DFT results

Within r²SCAN molecular dynamics, a recoil event initiated on the aluminum sublattice of Al2O3 (corundum structure, PKA coordinated by 6 O, 190-atom supercell at 0 K, recoil direction [1 -0.81 -0.19 -0.49], 39° from the direction to a bonded neighbor, impact parameter 0.7 Å with the Al atom 3.1 Å ahead) is found to have a farthest excursion of the struck atom (after a recoil of 35.7 eV) of 2.35 Å, a farthest excursion of the struck atom (after a recoil of 42.8 eV) of 2.62 Å, a farthest excursion of the struck atom (after a recoil of 51.4 eV) of 3.16 Å, a farthest excursion of the struck atom (after a recoil of 56.3 eV) of 3.42 Å and a farthest excursion of the struck atom (after a recoil of 61.6 eV) of 3.80 Å.
Within detailed balance with unit sticking on r²SCAN+rVV10//rev-vdW-DF2, MoO2/β-Mo2N(001) (mixed Mo/N termination) (remark: the same calculation in rev-vdW-DF2 missed its lab check on binding energies) is found to have a log10 of the desorption rate constant in s⁻¹ (200 °C) of -50.3, a log10 of the desorption rate constant in s⁻¹ (300 °C) of -38.3 and a log10 of the desorption rate constant in s⁻¹ (400 °C) of -29.9.
the reaction SiHOC(CH3)(CHC(CH3)(O))* → acac* + SiH* on Cu(111) (acac: acetylacetonate) was studied in rev-vdW-DF2 (remark: this method missed its lab check), where its activation barrier from the adsorbed reactant equals 0.78 eV.
A surface Cl atom (bonded to Hf of the adsorbate; 2.4 Å above the adsorbate-free surface's top heavy atom) beside reacted Hf(OMe)4 (turned into C4H12Cl2HfO4 (with Cl2 from the slab, on Si)) on 2×1-reconstructed Si(100) slab with both atoms of every dimer singly Cl-terminated (surface coverage 0.85 nm⁻²) was studied in r²SCAN on r²SCAN+rVV10 geometries (remark: other products may be lower), where its Bader charge of Cl (ground state) equals -0.66 e and its Bader charge of Cl (with the core hole, counting its charge) equals 0.08 e.
A Cl atom (in Cl3H2MoN; bonded to Mo; one of 2 alike) of the adsorbed product of the step O-MoCl4* + NH3 → O-MoCl3(NH2)* + HCl (earlier: MoCl5 binds at O-H and loses Cl as HCl) on α-cristobalite SiO2(101) surface with 4.9 single silanol groups per nm² (surface coverage 0.61 nm⁻²) was studied in HSE06 ΔSCF on r²SCAN+rVV10 geometries (remark: not checked against measurements; the product may have lower forms), where its core-level Cl 2p3/2 binding-energy shift (relative to Cl bonded to H in gaseous HCl) equals -2.22 eV.
Within r²SCAN+rVV10, a 4-atom Ni cluster on monolayer 1T-HfS2 (lowest form found, unreacted with the surface) (remark: this method missed its lab check) is found to have a binding energy per atom against isolated adatoms (positive if bound) of -0.36 eV, an energy to detach one atom as an isolated adatom of -0.47 eV, an energy per atom relative to the bulk metal of 0.99 eV, a binding energy per atom against free atoms (positive if bound) of 3.86 eV and an energy to split into adsorbed clusters of 2 and 2 atoms of 0.19 eV.
Within PBEsol on rescaled r²SCAN geometries (VASP), V_Ag at the (111) ISF in cubic Ag in Fm-3m (remark: not checked against measurements) is found to have a segregation energy (on the site nearest the fault plane, negative if bound) of 0.001 eV.
Within DFT-r2SCAN, a Ga atom (bonded to 5 O; 2.83 Å from the defect) at an O vacancy holding one H (charge -1; as H on metal; the missing O was bonded to 3 Ga; nearest metals Ga at 1.8 Å, Ga at 2.2 Å, Ga at 2.4 Å, Ga at 2.8 Å and Zn at 3.2 Å) in amorphous In-Ga-Zn oxide (In:Ga:Zn = 1:4:1) (remark: such values missed their lab check; a learned potential made the glass; it may ionize in a larger cell; metals trap two of the electrons, and in HSE06 such forms are almost never as stable as charge +1; the sign means little, as η is near 1) is found to have a quadrupole coupling C_Q of ⁷¹Ga of 16.3 MHz and a field-gradient asymmetry η of 0.99.
Within r²SCAN on r²SCAN+rVV10 geometries, a surface Ru atom (bonded to 6 Al and 4 Ru, and to Si of the adsorbate; 0.1 Å above the adsorbate-free surface's top heavy atom; one of 2 alike) beside reacted SiCl2 (split into ClSi (on Al and Ru) and Cl (on Al and Ru)) on clean (110)-oriented RuAl surface (surface coverage 1.00 nm⁻²) (remark: other products may be lower) is found to have a Bader charge of Ru (ground state) of -1.97 e and a Bader charge of Ru (with the core hole, counting its charge) of -1.81 e.
The etch step *AlBr + *Br → AlBr2(g) (the Al is an adatom, and takes Br from the terrace) on NiAl(110) with 4.3 Br per nm² on its terrace (0.92 nm² cell) was studied in r²SCAN+rVV10, where its zero-point correction to the activation barrier equals -0.01 eV.
Within RPBE//rev-vdW-DF2, the reaction TiI* → Ti* + I* on Si-terminated TiSi(210) (axes b < c < a) (remark: the top lies below the separated reactants or products) is found to have an activation barrier from the adsorbed reactant of 1.05 eV.
Within scalar-relativistic ωB97M-V, a two-atom system of uncharged P and Ar in free space (lowest electronic state found, classical scattering, repulsive part of the potential, vs. center-of-mass energy) (remark: not checked against measurements) is found to have a momentum-transfer cross section (at 100 eV) of 3.37 Å², a momentum-transfer cross section (at 300 eV) of 1.86 Å², a momentum-transfer cross section (at 1000 eV) of 0.797 Å² and a momentum-transfer cross section (at 3000 eV) of 0.340 Å².
thin melt-quenched TaN film on fcc Rh(111) (44×10¹⁴ atoms/cm² in the layer, 2-sample average, 100 Å² lateral cell) was studied in DFT-r2SCAN (remark: a learned potential made the layer), where its mean Rh-Ta bond length between added atoms and the substrate equals 2.88 Å.
scandium-doped zinc blende AlN, 27.1 at.% on the cation sublattice (fully relaxed, single Al35Sc13N48 SQS) was studied in DFT-r2SCAN (remark: not checked against measurements), where its energy relative to the wurtzite phase equals 98.1 meV per formula unit.
Mo2CoB2 in Immm ((010) top surface, current in that plane and perpendicular to [100], single crystal with fully diffuse surfaces) was studied in r²SCAN + a Boltzmann size-effect model (remark: not checked against measurements; its bulk resistivity comes from a calculation that missed its lab check), where its thin-film resistivity at 295 K (5 nm thick) equals 43.6 μΩ cm, its thin-film resistivity at 295 K (10 nm thick) equals 35.0 μΩ cm and its thin-film resistivity at 295 K (20 nm thick) equals 30.7 μΩ cm.
1T-Nb2CS2 in P-3m1 (r2SCAN structure) was studied in HSE06 + Boltzmann transport with a constant mean free path (remark: the same calculation in r2SCAN missed its lab check; without dispersion, so weakly bound layers or chains may lie too far apart; so anisotropic that a polycrystal's value can lie far from the mean; numerically unsure, as it hardly conducts in one direction), where its ordinary weak-field Hall coefficient at 295 K (negative if electron-like) (field along a) equals -5.46 ×10⁻¹⁰ m³/C, its ordinary weak-field Hall coefficient at 295 K (negative if electron-like) (field along c) equals -5.28 ×10⁻¹⁰ m³/C and its ordinary weak-field Hall coefficient at 295 K (negative if electron-like) (averaged over directions) equals -5.40 ×10⁻¹⁰ m³/C.
The (H_{i}–P_{Si}) defect complex in 4H-SiC (4H polytype, charge 0, Cs symmetry, local vibrational mode: the 3rd highest of 5) was studied in DFT-r2SCAN, where its share of the mode's kinetic energy (on the defect's H) equals 0.95, its share of the mode's kinetic energy (on a C 1.84 Å from the defect's P) equals 0.02 and its angle of the motion from the c axis (for the defect's H) equals 21 degrees.
The Ir_{Zn} defect in B4 ZnO (in the q = +3 charge state) was studied in DFT-r2SCAN (remark: such values missed their lab check, which had only other elements), where its initial-state Zn 2p binding-energy shift from the perfect crystal (mean over 3 atoms 3.1 Å from the defect's centre) equals 1.64 eV, its initial-state Zn 2p binding-energy shift from the perfect crystal (one atom 3.4 Å from the defect's centre, the lower in value of 2 sorts there) equals 1.14 eV, its initial-state Zn 2p binding-energy shift from the perfect crystal (mean over 6 atoms 3.4 Å from the defect's centre, the higher in value of 2 sorts there) equals 1.56 eV and its initial-state Zn 2p binding-energy shift from the perfect crystal (one atom 5.3 Å from the defect's centre) equals 1.83 eV.
Within harmonic transition-state theory on r²SCAN+rVV10//rev-vdW-DF2, the H-transfer step from adsorbed CH3C(CH)CHC(CH2)CH2 to the Ru(10-15) surface, CH3C(CH)CHC(CH2)CH2* → CH3C(C)CHC(CH2)CH2* + H* (remark: the same calculation in rev-vdW-DF2 missed its lab check on barriers) is found to have a log10 of the forward rate constant in s⁻¹ (200 °C) of 13.0, a log10 of the forward rate constant in s⁻¹ (300 °C) of 13.1, a log10 of the forward rate constant in s⁻¹ (400 °C) of 13.1 and a log10 of the backward rate constant in s⁻¹ (300 °C, per site at unit coverages) of 4.5.
Within DFT-r2SCAN, Mo migration by the vacancy mechanism in Mo in Im-3m (self-diffusion) (remark: not checked against measurements) is found to have a migration barrier (in all three dimensions) of 1.35 eV.
Within B2GP-PLYP-D3(BJ)//ωB97X-D3(BJ), the gas-phase dissociative ionization e⁻ + InO(OH) → In(OH) + O⁺ + 2 e⁻ (remark: not checked against measurements) is found to have a thermochemical threshold energy at 0 K of 15.99 eV.
gaseous CHBrI2⁺ (doublet, rearranged, cation of: bromodiiodomethane) was studied in ωB97X-D3(BJ), where its Hirshfeld spin population on the Br atom equals 0.00 and its Hirshfeld spin population on each I atom equals 0.49.
a free-standing (111) film of 5 cation layers cut from polar orthorhombic (Pca21) HfO2 (polar axis c, with 2 × (OH⁻ added on the positive face and H⁺ added on the negative face) per 45 Å² cell) was studied in r²SCAN+rVV10 (remark: not checked against measurements), where its energy of the crystal that it was cut from relative to the bulk monoclinic (P21/c) phase equals 44.8 meV per cation.
Within harmonic transition-state theory on r²SCAN+rVV10//rev-vdW-DF2, the reaction hfac* + NH3* → Hhfac* + NH2* on Ir(211) (Hhfac: hexafluoroacetylacetone (enol), hfac: hexafluoroacetylacetonate) (remark: the same calculation in rev-vdW-DF2 missed its lab check on barriers; a lower minimum lies just before the saddle) is found to have a log10 of the forward rate constant in s⁻¹ (200 °C, per site at unit coverages) of -0.2, a log10 of the forward rate constant in s⁻¹ (300 °C, per site at unit coverages) of 2.0 and a log10 of the forward rate constant in s⁻¹ (400 °C, per site at unit coverages) of 3.5.
the reaction Si2Cl6* → 2 SiCl3* on Si-terminated hexagonal MoSi2(10-11) was studied in RPBE//rev-vdW-DF2 (remark: a lower path, on which other bonds change too, may exist; only an estimate, as no saddle converged), where its energy of the transition state relative to the gas-phase reactant equals 2.13 eV.
An In atom (bonded to 6 O at 2.10 to 2.43 Å) (the higher in coupling of 2 such) in am-InGaZnO4 (undefected host, quenched structure no. 6) was studied in HSE06 on r²SCAN geometries (remark: such values missed their lab check, which had only other elements; a learned potential made the glass), where its quadrupole coupling C_Q of ¹¹⁵In equals 182 MHz.
Within ωB97M-V/C-PCM//B3LYP-D4, the aqueous cleavage of the Si-N bond of Si(OSi(OH)3)(OH)2-NHSiH3 (a cluster model of nitride with silica on it) by OH⁻ (3 extra explicit H2O, [etchant] = 1 M, associative pathway) (remark: this method missed its lab check) is found to have a Gibbs energy of the reactant complex relative to the separated reactants (25 °C) of -34.0 kJ/mol, a Gibbs energy of the first transition state relative to the separated reactants (Si-O forms and H transfer, 25 °C) of 12.5 kJ/mol, a Gibbs energy of the first intermediate relative to the separated reactants (adduct, 25 °C) of -6.4 kJ/mol, a Gibbs energy of the second transition state relative to the separated reactants (H transfer, 25 °C) of 21.1 kJ/mol, a Gibbs energy of the second intermediate relative to the separated reactants (adduct, 25 °C) of -0.5 kJ/mol and a Gibbs energy of the product complex relative to the separated reactants (25 °C) of -53.9 kJ/mol.
Within r²SCAN ΔSCF on r²SCAN+rVV10 geometries, a surface N atom (bonded to 3 Ga, and to Mo of the adsorbate; 0.1 Å above the adsorbate-free surface's top heavy atom; one of 2 alike) beside the adsorbed product of the step MoO2Cl2 → MoO2Cl* + Cl* on clean (10-10)-oriented GaN surface (surface coverage 1.01 nm⁻²) (remark: its lab check passed, but had no case like this; the product may have lower forms) is found to have a core-level N 1s binding energy (from the vacuum level of the adsorbate-free surface, calibrated to one measured line) of 402.02 eV, a core-level N 1s binding-energy shift (relative to the substrate's own line) of 0.23 eV, an initial-state part of the N 1s shift (relative to the substrate's own line) of 0.37 eV and a final-state (screening) part of the N 1s shift (relative to the substrate's own line) of -0.14 eV.
Within ωB97M-V//ωB97X-D3(BJ), gaseous Ge(OH)(OiPr) (name: hydroxo(isopropoxo)germanium) is found to have a change in the cation's energy on relaxing from the neutral's geometry of -0.58 eV.
Within r²SCAN+rVV10 with HSE06 band edges, the W_{Sn} defect in alpha-SnO (dopant-favourable growth limit, (Δμ_W, Δμ_Sn) = (-0.73, 0) eV with respect to the elements) (remark: an unsure finite-size correction; the defect may not keep this charge in a larger cell; not checked against measurements) is found to have a formation energy with Fermi level at valence band top (charge +3) of 3.58 eV.
The (N_{C}–As_{C}) defect complex in cubic C in Fd-3m (charge 0, Cs symmetry, local vibrational mode: the only one found about its light atoms) was studied in HSE06 at r²SCAN's lattice (remark: further local modes may be missing), where its harmonic wavenumber equals 1499 cm-1.
Within HSE06-D3(BJ)//r²SCAN+rVV10, the reaction Ge2H6 → GeH2(GeH3)* + H* on H-capped germanium (100)-(2×1) surface, one H on each atom of the dimers (slab cell with a surface area of 1.28 nm²) (remark: not checked against measurements) is found to have a reaction energy (from the separated reactants to the adsorbed products) of -0.62 eV.